We ran ωB97M-V//r2SCAN+rVV10 on tBuCOOH adsorbed on Si0.5Ge0.5(100)-(2×1), with one H on each dimer atom (not dissociated, surface concentration 0.82E14 cm-2) (remark: not checked against measurements; one random arrangement of the alloy; at best metastable, as a reacted form is lower in r2SCAN+rVV10) and found that its adsorption energy (negative if bound) is -0.48 eV.
We ran r2SCAN+rVV10 on BCl<sub>3</sub> adsorbed on the amorphous HfO<sub>2</sub> surface carrying 6.7 OH per square nanometre (not dissociated, surface concentration 0.84E14 cm-2) (remark: not checked against measurements; one small patch, and a learned potential made the glass; a bond of the surface opens) and found that its adsorption energy (negative if bound) is -2.25 eV.